crystal & symmetry & case & functional & result \\
\hline
Ga3AsSb2 & I-4m2 & - & PBEsol0 & calculated Eg^dir 1.251 eV \\
MoMn₃O₈ & P2/m, #10 & +1% biaxial strain in the (001) plane & DFT-PBE & distance from Mn to its farthest first-shell neighbor 1.981 angstrom; strain along the (001) plane normal -1.048 % \\
AgAl & P-3m1, #164 & - & r²SCAN+rVV10 & calculated band gap Eg 0.0 eV \\
Y₂CoIn₈ & P4/mmm, #123 & - & DFT-PBE & maximum atom-resolved spin moment 0.000 μB \\